GGA-PBEsol run on HfNZr (space group Pmn2₁) finished: formation energy from the elements = -1.37 eV per atom